Computed values

| formula | symmetry | theory | remark | magnetic moment [μB per atom] |
|---|---|---|---|---|
| Cu<sub>2</sub>Nb<sub>3</sub> | I4/mmm | DFT-r2SCAN | - | 0.00 |
| rocksalt CdO | - | DFT-r2SCAN | - | 0.00 |
| LiSc5In3 | P63/mcm | DFT-r2SCAN | the magnetic order is undecided | 0.00 |
| CaCdO<sub>2</sub> | P4/mmm | DFT-r2SCAN | - | 0.00 |
| ScGa2Te4 | R-3m | r2SCAN+rVV10 | - | 0.00 |
| La12Ni6Sb | Im-3 | DFT-r2SCAN | - | 0.00 |
| FeNbSb | F-43m | r2SCAN+rVV10 | - | 0.00 |
| As<sub>4</sub>BeSi<sub>2</sub>Zn | I-42m | DFT-HSE06 | - | 0.00 |
| Al<sub>2</sub>Ca<sub>3</sub>O<sub>6</sub> | I4/mmm | r2SCANh | - | 0.00 |
| MnO<sub>4</sub>Pt | I4<sub>1</sub>md | DFT-r2SCAN | - | 0.00 |
| Sc3MnNi8 | R3m | DFT-r2SCAN | - | 0.45 |
| RbAuS | Cmcm | r2SCAN+rVV10 | - | 0.00 |
| CuPtF6 | P-1 | DFT-HSE06 | the magnetic order is undecided | 0.12 |
| AgPt<sub>5</sub> | P-3m1 | DFT-r2SCAN | the magnetic order is undecided | 0.15 |
| Cu7Zn9 | Pm-3m | DFT (LDA) | - | 0.00 |
| Ca2CuSi | Amm2 | DFT-r2SCAN | - | 0.00 |